Within MACE-MPA-0 (machine-learned potential), Mg4Co3RhSi2 in Amm2, no. 38 is found to have a transverse elastic wave velocity in the polycrystal of 2.687 km s⁻¹ and a Debye temperature from elastic constants of 366.4 K.